Compound	Case	Theory	Remark	Result
the aqueous cleavage of the Si-O bond of Si(OSi(OH)3)(OH)2-OSi(OH)3 (a cluster model of SiO2) by water	3 further explicit waters, in pure water, associative path	ωB97M-V/SMD//B3LYP-D4	this method missed its lab check	ΔG of the reactant complex vs. separated reactants (25 °C) -4.3 kJ mol⁻¹; ΔG for forming the first intermediate, an adduct, from the separate reactants at 25 °C 77.0 kJ mol⁻¹; G(INT2, adduct) − G(separated reactants) at 25 °C 67.6 kJ mol⁻¹; G_rel of the product complex (25 °C, reference: infinitely separated reactants) 15.2 kJ mol⁻¹
the aqueous cleavage of the In-O bond of In(OH)F(H2O)-OIn(OH)2(H2O) (a cluster model of In2O3) by HCl	3 further explicit waters, etchant at 1 mol/L, its parts already together, a path on which the metal first binds the new group	PBE0-D3(BJ)/SMD//B3LYP-D4	this method missed its lab check; includes the metal's uptake of water; the metal may hold too few waters; forms with a further bridge, which can be much lower, were left out	ΔG of the reactant complex vs. separated reactants (25 °C) -85.7 kJ mol⁻¹; G_rel of the 1st TS (forming In–Cl bond, 25 °C, zero at separated reactants) -45.9 kJ mol⁻¹; Gibbs free energy of the intermediate (bond intact, new non-water ligand on the metal) relative to the separated reactants at 25 °C -103.5 kJ mol⁻¹; relative free energy of TS2 at 25 °C (In-O cleavage, separated reactants taken as zero) -67.6 kJ mol⁻¹; G_rel of the product complex (25 °C, reference: infinitely separated reactants) -75.2 kJ mol⁻¹
silicon–bromine bond scission in SiH₃-Br on reaction with OH⁻ under aqueous conditions	3 additional explicit water molecules, 1 M etchant, direct pathway without adduct formation	LC-ωPBE-D3(BJ)/SMD//B3LYP-D4	this method missed its lab check	ΔG of the reactant complex vs. separated reactants (25 °C) 31.1 kJ mol⁻¹; G_rel of the product complex (25 °C, reference: infinitely separated reactants) -99.4 kJ mol⁻¹
Ga–P oxidation by HO₂⁻(aq) in GaP modeled as the Ga(OH)₂(H₂O)-PH₂ cluster	1 M etchant, +3 explicit H2O, multi-step oxidation	ωB97M-V/SMD//B3LYP-D4	this method missed its lab check; includes the metal's uptake of water; the metal may hold too few waters	ΔG of the reactant complex vs. separated reactants (25 °C) -46.2 kJ mol⁻¹; Gibbs energy of the first intermediate relative to the separated reactants (with the bond whole and no new group other than water on the metal after the oxidant has split, 25 °C) -298.9 kJ/mol; ΔG‡ of TS2 (2 H transfers) measured from the separated reactants at 25 °C -296.5 kJ mol⁻¹; Gibbs energy of the second intermediate relative to the separated reactants (with the bond whole and no new group other than water on the metal after the oxidant has split, 25 °C) -372.9 kJ/mol; Gibbs energy of the third transition state relative to the separated reactants (Ga-O forms, Ga-P breaks and 2 H transfers, 25 °C) -312.7 kJ/mol; G_rel of the product complex (25 °C, reference: infinitely separated reactants) -395.5 kJ mol⁻¹
Zn-O bond cleavage in Zn(OH)(H₂O)₂-OGa(OH)₂(H₂O) (a cluster model for In, Ga, Zn or Sn oxides such as IGZO or ITO) by aqueous HF	3 extra explicit H2O, [etchant] = 1 M, incoming ligand coordinates to the metal first	PBE0-D3(BJ)/SMD//B3LYP-D4	this method missed its lab check; includes the metal's uptake of water; the metal may hold too few waters; forms with a further bridge, which can be much lower, were left out	ΔG of the reactant complex vs. separated reactants (25 °C) -30.4 kJ mol⁻¹; G_rel of the 1st TS (forming Zn–F bond, 25 °C, zero at separated reactants) -12.5 kJ mol⁻¹; Gibbs free energy of the intermediate (bond intact, new non-water ligand on the metal) relative to the separated reactants at 25 °C -35.3 kJ mol⁻¹; relative free energy of TS2 at 25 °C (Zn-O cleavage, separated reactants taken as zero) -7.7 kJ mol⁻¹; G_rel of the product complex (25 °C, reference: infinitely separated reactants) -31.1 kJ mol⁻¹
the aqueous cleavage of the Zn-O bond of Zn(OH)(H2O)2-OZn(OH)(H2O)2 (a cluster model of an oxide of In, Ga, Zn or Sn, such as IGZO or ITO) by F⁻	3 further explicit waters, etchant at 1 mol/L, a path on which the metal first binds the new group	ωB97M-V/C-PCM//B3LYP-D4	this method missed its lab check; includes the metal's uptake of water; the metal may hold too few waters; forms with a further bridge, which can be much lower, were left out	ΔG of the reactant complex vs. separated reactants (25 °C) -14.7 kJ mol⁻¹; G_rel of the 1st TS (forming Zn–F bond, 25 °C, zero at separated reactants) 5.0 kJ mol⁻¹; Gibbs free energy of the intermediate (bond intact, new non-water ligand on the metal) relative to the separated reactants at 25 °C -27.0 kJ mol⁻¹; relative free energy of TS2 at 25 °C (Zn-O cleavage, separated reactants taken as zero) 9.2 kJ mol⁻¹; G_rel of the product complex (25 °C, reference: infinitely separated reactants) -0.8 kJ mol⁻¹
the aqueous cleavage of the Si-Si bond of SiH2(SiH3)-SiH3 (a cluster model of silicon) by water	3 further explicit waters, in pure water, direct path with no adduct	ωB97M-V/C-PCM//B3LYP-D4	this method missed its lab check	ΔG of the reactant complex vs. separated reactants (25 °C) 26.1 kJ mol⁻¹; Gibbs free energy of the transition state (Si–O formation, Si–Si cleavage and 4 H transfers) relative to the separated reactants at 25 °C 142.5 kJ mol⁻¹; G_rel of the product complex (25 °C, reference: infinitely separated reactants) -43.4 kJ mol⁻¹
Si–N bond scission by NH₄⁺/HF₂⁻ in water for the Si(NH₂)₃-NH₂ cluster model of silicon nitride	associative reaction path, 1 M etchant as a preformed complex, 3 added explicit waters	PBE0-D3(BJ)/SMD//B3LYP-D4	this method missed its lab check	ΔG of the reactant complex vs. separated reactants (25 °C) -1.3 kJ mol⁻¹; G_rel of the 1st TS (forming Si–F bond, 25 °C, zero at separated reactants) 24.6 kJ mol⁻¹; ΔG for forming the first intermediate, an adduct, from the separate reactants at 25 °C -33.4 kJ mol⁻¹; ΔG of TS2 vs. separated reactants (H transfer, 25 °C) -23.7 kJ mol⁻¹; G(INT2, adduct) − G(separated reactants) at 25 °C -38.0 kJ mol⁻¹; relative Gibbs energy of TS3 (Si-N scission, 25 °C, separated reactants = 0) -12.0 kJ mol⁻¹
GeF₃-H + HO₂⁻ reaction (Ge–H oxidation in water)	1 M etchant, +3 explicit H2O, multi-step oxidation	LC-ωPBE-D3(BJ)/SMD//B3LYP-D4	this method missed its lab check	ΔG of the reactant complex vs. separated reactants (25 °C) 34.5 kJ mol⁻¹; ΔG for forming the first intermediate, an adduct, from the separate reactants at 25 °C 1.6 kJ mol⁻¹; ΔG‡ of TS2 (4 H transfers) measured from the separated reactants at 25 °C 8.3 kJ mol⁻¹; G(INT2, adduct) − G(separated reactants) at 25 °C -58.1 kJ mol⁻¹; Gibbs energy of the third activated complex (Ge-O bond forming) minus the summed Gibbs energies of the individual reactants at 25 °C -45.8 kJ mol⁻¹; relative free energy ΔG of the adduct INT3 at 25 °C with the separated reactants as reference -49.9 kJ mol⁻¹
hydrolytic cleavage of the indium–phosphorus bond of the InP model compound In(OH)₂(H₂O)-PH₂ by H₃O⁺ in aqueous acid	3 extra explicit H2O, [etchant] = 1 M, hydrolysis pathway	PBE0-D3(BJ)/SMD//B3LYP-D4	this method missed its lab check; includes the metal's uptake of water; the metal may hold too few waters	ΔG of the reactant complex vs. separated reactants (25 °C) -35.7 kJ mol⁻¹; Gibbs energy at 25 °C of the hydrogen-transfer transition state TS1 with respect to the infinitely separated reactants 44.5 kJ mol⁻¹; ΔG(intermediate) vs. separated reactants (bond intact, no new ligand on the metal except H2O, 25 °C) 4.0 kJ mol⁻¹; relative free energy of TS2 at 25 °C (In-P cleavage, separated reactants taken as zero) 22.4 kJ mol⁻¹; G_rel of the product complex (25 °C, reference: infinitely separated reactants) 13.8 kJ mol⁻¹
reaction of SiH₂(NH₂)-NHSiH₃ (H-rich nitride or polysilazane model cluster) with HF₂⁻ in water to break the Si–N bond	associative pathway, 3 additional explicit waters, etchant concentration 1 mol/L	ωB97M-V/C-PCM//B3LYP-D4	this method missed its lab check	ΔG of the reactant complex vs. separated reactants (25 °C) 39.7 kJ mol⁻¹; G_rel of the 1st TS (forming Si–F bond, 25 °C, zero at separated reactants) 51.1 kJ mol⁻¹; ΔG for forming the first intermediate, an adduct, from the separate reactants at 25 °C -25.7 kJ mol⁻¹; Gibbs energy at 25 °C of the second transition state, where the silicon–fluorine bond forms, referenced to infinitely separated reactants 14.5 kJ mol⁻¹; G(INT2, adduct) − G(separated reactants) at 25 °C -7.8 kJ mol⁻¹; Gibbs energy ΔG of transition state 3 (hydrogen transfer step) with respect to infinitely separated reactants at 25 °C 11.8 kJ mol⁻¹
aqueous cleavage of the In-O bond of In(OH)2(H2O)-OSn(OH)3 (a cluster model of an oxide of In, Ga, Zn or Sn, such as IGZO or ITO) by H2O2 (keeping its O-O bond)	3 extra explicit H2O, [etchant] = 1 M, incoming ligand coordinates to the metal first	ωB97M-V/C-PCM//B3LYP-D4	this method missed its lab check; includes the metal's uptake of water; the metal may hold too few waters; forms with a further bridge, which can be much lower, were left out	ΔG of the reactant complex vs. separated reactants (25 °C) -73.0 kJ mol⁻¹; G_rel of the 1st TS (forming In–O bond, 25 °C, zero at separated reactants) -71.4 kJ mol⁻¹; G(first intermediate) − G(separated reactants) at 25 °C (intermediate with the bond intact and a new non-water group on the metal) -91.9 kJ mol⁻¹; ΔG‡ of TS2 (2 H transfers) measured from the separated reactants at 25 °C -76.3 kJ mol⁻¹; ΔG(IM2) relative to isolated reactants (bond unbroken, new metal-bound group other than H₂O, T = 25 °C) -94.0 kJ mol⁻¹; relative Gibbs energy of TS3 (In-O scission, 25 °C, separated reactants = 0) -41.0 kJ mol⁻¹
Si–H bond cleavage by aqueous HF in Si(OSiH₃)₂(SiH₃)-H (a cluster model of the native oxide on Si)	associative pathway, 3 additional explicit waters, etchant concentration 1 mol/L	PBE0-D3(BJ)/SMD//B3LYP-D4	this method missed its lab check	ΔG of the reactant complex vs. separated reactants (25 °C) 31.2 kJ mol⁻¹; G_rel of the 1st TS (Si–F formation with 2-fold H transfer, 25 °C, separated reactants as reference) 52.6 kJ mol⁻¹; free energy of the adduct intermediate relative to the isolated reactants at 25 °C 49.9 kJ mol⁻¹; free energy of the second transition state (Si–H bond breaking and hydrogen transfer) with respect to the isolated reactants at 25 °C 73.1 kJ mol⁻¹; G_rel of the product complex (25 °C, reference: infinitely separated reactants) -55.0 kJ mol⁻¹
Si-N bond breaking by H2O in the water-solvated Si(NH₂)₃-NHSi(CH₃)₃ cluster model of SiCN	associative mechanism, in pure water, 3 extra water molecules treated explicitly	r2SCAN-D4/SMD//B3LYP-D4	this method missed its lab check	ΔG of the reactant complex vs. separated reactants (25 °C) 2.1 kJ mol⁻¹; G_rel of the 1st TS (forming Si–O bond, 25 °C, zero at separated reactants) 66.3 kJ mol⁻¹; ΔG for forming the first intermediate, an adduct, from the separate reactants at 25 °C -11.4 kJ mol⁻¹; ΔG of TS2 vs. separated reactants (H transfer, 25 °C) 10.7 kJ mol⁻¹; G(INT2, adduct) − G(separated reactants) at 25 °C 7.8 kJ mol⁻¹; Gibbs energy ΔG of transition state 3 (hydrogen transfer step) with respect to infinitely separated reactants at 25 °C 3.9 kJ mol⁻¹
Si–Cl bond cleavage in Si(OH)₃-Cl by F⁻ in aqueous solution	associative pathway, 3 additional explicit waters, etchant concentration 1 mol/L	ωB97M-V/SMD//B3LYP-D4	this method missed its lab check	ΔG of the reactant complex vs. separated reactants (25 °C) 6.2 kJ mol⁻¹; G_rel of the 1st TS (forming Si–F bond, 25 °C, zero at separated reactants) 24.1 kJ mol⁻¹; free energy of the adduct intermediate relative to the isolated reactants at 25 °C -10.6 kJ mol⁻¹; relative free energy of TS2 at 25 °C (Si-Cl cleavage, separated reactants taken as zero) -8.3 kJ mol⁻¹; G_rel of the product complex (25 °C, reference: infinitely separated reactants) -73.1 kJ mol⁻¹
wet chemical oxidation of the Si-Ge bond in SiGe (cluster model SiH(GeH₃)(SiH₃)-GeH₃) by aqueous H₂O₂	1 M etchant, +3 explicit H2O, multi-step oxidation	ωB97M-V/SMD//B3LYP-D4	this method missed its lab check	ΔG of the reactant complex vs. separated reactants (25 °C) 28.9 kJ mol⁻¹; free energy of the adduct intermediate relative to the isolated reactants at 25 °C 106.7 kJ mol⁻¹; Gibbs energy of the second transition state relative to the separated reactants (Ge-O forms, Si-Ge breaks, O-O breaks and 2 H transfers, 25 °C) 139.8 kJ/mol; G_rel of the product complex (25 °C, reference: infinitely separated reactants) -382.9 kJ mol⁻¹